DFT results

Crystal  Space group  Method  Result
P3ScY2  P-3m1  DFT-r2SCAN  Y-4d N(EF) per eV per Y atom 0.088; Sc-3d N(EF) per eV per Sc atom 0.087; P-3p N(EF) per eV per P atom 0.077
La4Ru2Zn  R-3m  DFT-r2SCAN  interband contribution to ε2 at 0.5 eV 53; interband contribution to ε2 at 0.75 eV 46; interband contribution to ε2 at 1 eV 37; interband contribution to ε2 at 1.25 eV 28; interband contribution to ε2 at 1.5 eV 20; interband contribution to ε2 at 2 eV 19
KNaCuBr4  P21/m  r2SCAN+U+rVV10  computed min. direct gap 0.71 eV
Bi4O12Ti3  C2/m  DFT-r2SCAN  number of 2p electrons per oxygen atom in filled states 4.9; mean energy of the filled oxygen 2p states measured from the valence band edge -2.98 eV
NiBi4  P4/nbm  r2SCAN+rVV10  formation enthalpy 0.10 eV/atom
Ir3La2RhSi4  P-4m2  DFT-r2SCAN  bulk resistivity times mean free path along the axis where the product is largest 26.5 ×10⁻¹⁶ Ω m²
C6H10Cl2Cu2N2O2  C2/c  r2SCAN+rVV10 shifted to the HSE06 gap  lowest photon energy with direct absorption coefficient α_dir ≥ 1 μm⁻¹ 4.39 eV; computed energy difference ΔE (absorption onset minus band gap) 0.15 eV; lowest photon energy with direct absorption coefficient α_dir ≥ 10 μm⁻¹ 4.65 eV; linear absorption coefficient (direct transitions, 589 nm) 0.00 per μm; theoretical maximum power conversion efficiency of a 0.5 μm thick solar cell from direct absorption 0.0 %
GaIrTa  P-6m2  DFT-r2SCAN  bulk resistivity times mean free path along the axis where the product is largest 16.5 ×10⁻¹⁶ Ω m²
FrMg4Sb3  P4/mmm  r2SCAN+rVV10  Bader volume averaged over Fr sites 45.6 Å^3; Bader volume averaged over Mg sites 7.9 Å^3; Bader volume averaged over Sb sites 59.9 Å^3
Cs2PbSeTe  P21/m  r2SCAN+rVV10  average QTAIM charge of Cs 0.77 e; average QTAIM charge of Pb 0.58 e; average QTAIM charge of Te -0.99 e; average QTAIM charge of Se -1.12 e
NiO6PdPt2  Cmmm  r2SCAN+U  effective electron mass in the c direction 1.5 m0; electron effective mass along the b axis 1.7 m0; conduction-band effective mass along a 3.0 m0
Ce2SbON  I-4m2  DFT-HSE06  computed Eg 0.30 eV